Bi3SbS4O4 [Amm2] was studied in DFT-HSE06 (remark: doubtful: the cell and its end members may not have kept one structure), where its mixing energy relative to BiSO and SbSO in the I4/mmm structure equals -8.107 meV/atom.
BiSb3S4O4 [Amm2] was studied in DFT-PBEsol (remark: doubtful: the cell and its end members may not have kept one structure), where its mixing energy relative to BiSO and SbSO in the I4/mmm structure equals -4.205 meV/atom.